| Formula | Space group | Case | Method | Remark | Substitutional energy [eV] |
|---|---|---|---|---|---|
| GaAlAs2 | P3m1 | Cd substituting for Ga (site 3 of 3), 1 in 9 | LDA | doubtful: it includes the strain energy of another functional's geometry | 1.18 |
| WMoSe4 | P-6m2 | vanadium-for-W substitution, 1 in every 4 substituted | PET-OMat-S (machine-learned potential) | doubtful: it includes the strain energy of another functional's geometry | -0.59 |
| WMo3Se4Te4 | P3m1 | Sb-for-Te substitution (site 2 of 4), 1 in every 12 substituted | MACE-MPA-0 (machine-learned potential) | doubtful: it includes the strain energy of another functional's geometry | 0.86 |
| FeB-type YNi | Pnma | La substituting for Y, 1 in 16 | PBEsol | - | 0.35 |